According to DFT (r2SCAN), Ca3Y2P4 (C2/c) has a computed E_g of 1.10 eV.
At the DFT (r2SCAN) level, Sr3PtN2S2 (P4/mmm) shows a mass per unit volume of 5.21 g/cm^3, an energy above the convex hull of competing phases of 226 meV atom⁻¹ and a cohesive energy of 4.64 eV atom⁻¹.
At the DFT (r2SCAN) level, Mn2Pd (Immm) shows a maximum on-site magnetic moment of 3.96 μ_B, a magnetic polarization J of 0.00 T, a magnitude of the spin polarisation of the Fermi-level density of states of 0.00 % and an energy gain of the FM state over the most stable alternative spin configuration of -283.9 meV per magnetic atom.
According to DFT (r2SCAN), TaV2In (P4_2/mmc) has a formation energy per atom of 0.06 eV atom⁻¹.
At the DFT (r2SCAN) level, Fe5B12N12S5 (C2/m) shows a mass per unit volume of 2.83 g/cm^3, an energy above the convex hull of competing phases of 20 meV atom⁻¹ and a cohesive energy of 6.11 eV atom⁻¹.
At the DFT (r2SCAN) level, Y2ZnRuO6 (P21/c) (remark: the magnetic order is undecided) shows a maximum on-site magnetic moment of 1.10 μ_B, a magnetic polarization J of 0.00 T and an energy gain of the FM state over the most stable alternative spin configuration of -1 meV per magnetic atom.
At the a photovoltaic cell's simulation (drift-diffusion, with HSE06's gap and AMSET on r2SCAN's bands) level, LiCu5Al6Te12 (C2) (light: 520, lifetime: 1, gap: HSE06, bands: semilocal) shows a PCE under a 520 nm laser of 59.7 %, an open-circuit voltage under 520 nm laser illumination of 1.72 V, a short-circuit responsivity under a 520 nm laser of 400 mA/W and a PV cell fill factor under monochromatic laser light at 520 nm of 87 %.
According to r2SCAN+U, LiNi5CoO8 (Immm) has a V/N of 9.2 Å³/atom.
According to r2SCAN+rVV10, InGaSb2 (C2/m) has a magnetic moment of 0.00 μ_B/atom.
According to DFT (r2SCAN), Gd3O4 (C2/m) (remark: the magnetic order is undecided) has a maximum on-site magnetic moment of 7.00 μ_B, a magnetic polarization J of 0.15 T, a magnitude of the spin polarisation of the Fermi-level density of states of 28 % and an energy gain of the FM state over the most stable alternative spin configuration of -6 meV per magnetic atom.
At the DFT (r2SCAN) level, Li19Sc4RhGe8 (F-43m) (spin polarisation off) shows a formation energy per atom of -0.47 eV atom⁻¹.
At the DFT (r2SCAN) level, K2CuMn2(SH)S3 (Aem2) shows an incompressibility of 29 GPa.